Si: the Si(001) surface with 1 B, 4 P and 1 H added, structure 4c5c32 | PBEsol | E − E_start -3.51 eV